First-principles data

r2SCAN with HSE06's shift run on melt-quenched amorphous zinc gallium hafnium oxide (Ga/(Zn+Ga+Hf) = 0.16, Hf/(Zn+Ga+Hf) = 0.05) (remark: a learned potential made the glass) finished: refractive index at 633 nm = 2.012
r2SCAN with HSE06's shift run on melt-quenched amorphous zinc indium germanium oxide (In/(Zn+In+Ge) = 0.32, Ge/(Zn+In+Ge) = 0.3) (remark: a learned potential made the glass) finished: refractive index at 633 nm = 1.979
r2SCAN with HSE06's shift run on melt-quenched amorphous Si–C–O–H (16 at.% Si, 26 at.% C, 10 at.% O and 48 at.% H, ρ = 2.083 g/cm³) (remark: a learned potential made the glass; this method failed a lab check: refractive index) finished: refractive index at 633 nm = 1.900
r2SCAN with HSE06's shift run on melt-quenched amorphous SiN (atomic ratio Si:N = 69:31, ρ = 2.279 g/cm³) (remark: a learned potential made the glass; this method failed a lab check: refractive index) finished: refractive index at 633 nm = 3.019
r2SCAN with HSE06's shift run on melt-quenched amorphous zinc tungsten indium oxide (W/(Zn+W+In) = 0.2, In/(Zn+W+In) = 0.06) (remark: a learned potential made the glass) finished: refractive index at 633 nm = 1.986
r2SCAN with HSE06's shift run on melt-quenched amorphous Si0.337C0.663:H (5 at.% H, ρ = 2.841 g/cm³) (remark: a learned potential made the glass; this method failed a lab check: refractive index) finished: refractive index at 633 nm = 2.977
r2SCAN with HSE06's shift run on melt-quenched amorphous gallium zinc magnesium tin oxide (Zn/(Ga+Zn+Mg+Sn) = 0.17, Mg/(Ga+Zn+Mg+Sn) = 0.15, Sn/(Ga+Zn+Mg+Sn) = 0.13) (remark: a learned potential made the glass) finished: refractive index at 633 nm = 1.904
r2SCAN with HSE06's shift run on melt-quenched amorphous SiBCN (atomic ratio Si:B:C:N = 6:38:40:16, ρ = 3.247 g/cm³) (remark: a learned potential made the glass; this method failed a lab check: refractive index) finished: refractive index at 633 nm = 3.069
r2SCAN with HSE06's shift run on melt-quenched amorphous zinc tungsten gallium oxide (W/(Zn+W+Ga) = 0.2, Ga/(Zn+W+Ga) = 0.14) (remark: a learned potential made the glass) finished: refractive index at 633 nm = 1.981
r2SCAN with HSE06's shift run on melt-quenched amorphous Si0.167B0.333N0.5:H (40 at.% H, ρ = 1.727 g/cm³) (remark: a learned potential made the glass; this method failed a lab check: refractive index) finished: refractive index at 633 nm = 1.790
r2SCAN with HSE06's shift run on amorphous Si72La28 oxynitride with 15% N (remark: a learned potential made the glass) finished: refractive index at 633 nm = 1.739
r2SCAN with HSE06's shift run on melt-quenched amorphous Si–C–O–H (36 at.% Si, 27 at.% C, 10 at.% O and 27 at.% H, ρ = 2.453 g/cm³) (remark: a learned potential made the glass; this method failed a lab check: refractive index) finished: refractive index at 633 nm = 2.226
r2SCAN with HSE06's shift run on melt-quenched amorphous Si:H (35 at.% H, ρ = 2.253 g/cm³) (remark: a learned potential made the glass; this method failed a lab check: refractive index) finished: refractive index at 633 nm = 3.785
r2SCAN with HSE06's shift run on melt-quenched amorphous Si–C–O–H (10 at.% Si, 36 at.% C, 10 at.% O and 44 at.% H, ρ = 2.088 g/cm³) (remark: a learned potential made the glass; this method failed a lab check: refractive index) finished: refractive index at 633 nm = 1.882
r2SCAN with HSE06's shift run on amorphous Zn50Ga26Ge24 oxide (remark: a learned potential made the glass) finished: refractive index at 633 nm = 1.899
r2SCAN with HSE06's shift run on melt-quenched amorphous SiB4C5 (ρ = 2.527 g/cm³) (remark: a learned potential made the glass; this method failed a lab check: refractive index) finished: refractive index at 633 nm = 3.095
r2SCAN with HSE06's shift run on amorphous Zn71Si23Ga6 oxide (remark: a learned potential made the glass) finished: refractive index at 633 nm = 1.821
r2SCAN with HSE06's shift run on amorphous N40Si39H21 at 2.855 g/cm³ (remark: a learned potential made the glass; this method failed a lab check: refractive index) finished: refractive index at 633 nm = 2.206
r2SCAN with HSE06's shift run on melt-quenched amorphous B0.538C0.462:H (35 at.% H, ρ = 1.384 g/cm³) (remark: a learned potential made the glass; this method failed a lab check: refractive index) finished: refractive index at 633 nm = 2.165
r2SCAN with HSE06's shift run on melt-quenched amorphous B0.263C0.5N0.237:H (24 at.% H, ρ = 3.118 g/cm³) (remark: a learned potential made the glass; this method failed a lab check: refractive index) finished: refractive index at 633 nm = 2.444
r2SCAN with HSE06's shift run on melt-quenched amorphous Si0.441N0.559:H (32 at.% H, ρ = 2.522 g/cm³) (remark: a learned potential made the glass; this method failed a lab check: refractive index) finished: refractive index at 633 nm = 1.983
r2SCAN with HSE06's shift run on melt-quenched amorphous zinc silicon oxide (Si/(Zn+Si) = 0.29) (remark: a learned potential made the glass) finished: refractive index at 633 nm = 1.791
r2SCAN with HSE06's shift run on amorphous Zn70Si30 oxide (remark: a learned potential made the glass) finished: refractive index at 633 nm = 1.781
r2SCAN with HSE06's shift run on melt-quenched amorphous zinc germanium oxide (Ge/(Zn+Ge) = 0.24) (remark: a learned potential made the glass) finished: refractive index at 633 nm = 1.932
r2SCAN with HSE06's shift run on melt-quenched amorphous Si0.462C0.327N0.212:H (48 at.% H, ρ = 2.296 g/cm³) (remark: a learned potential made the glass; this method failed a lab check: refractive index) finished: refractive index at 633 nm = 2.144
r2SCAN with HSE06's shift run on melt-quenched amorphous Si0.493C0.301N0.205:H (27 at.% H, ρ = 2.578 g/cm³) (remark: a learned potential made the glass; this method failed a lab check: refractive index) finished: refractive index at 633 nm = 2.281
r2SCAN with HSE06's shift run on melt-quenched amorphous Si–C–O–H (14 at.% Si, 30 at.% C, 6 at.% O and 50 at.% H, ρ = 2.098 g/cm³) (remark: a learned potential made the glass; this method failed a lab check: refractive index) finished: refractive index at 633 nm = 1.978
r2SCAN with HSE06's shift run on melt-quenched amorphous zinc silicon indium oxide (Si/(Zn+Si+In) = 0.3, In/(Zn+Si+In) = 0.15) (remark: a learned potential made the glass) finished: refractive index at 633 nm = 1.821
r2SCAN with HSE06's shift run on amorphous Bi70Pb15Zr6Te9 oxide (remark: a learned potential made the glass) finished: refractive index at 633 nm = 2.320
r2SCAN with HSE06's shift run on melt-quenched amorphous zinc germanium gallium aluminum oxide (Ge/(Zn+Ge+Ga+Al) = 0.3, Ga/(Zn+Ge+Ga+Al) = 0.12, Al/(Zn+Ge+Ga+Al) = 0.06) (remark: a learned potential made the glass) finished: refractive index at 633 nm = 1.879
r2SCAN with HSE06's shift run on melt-quenched amorphous zinc aluminum gallium oxide (Al/(Zn+Al+Ga) = 0.36, Ga/(Zn+Al+Ga) = 0.12) (remark: a learned potential made the glass) finished: refractive index at 633 nm = 1.837
r2SCAN with HSE06's shift run on melt-quenched amorphous SiBN (atomic ratio Si:B:N = 5:44:51, ρ = 2.297 g/cm³) (remark: a learned potential made the glass; this method failed a lab check: refractive index) finished: refractive index at 633 nm = 2.056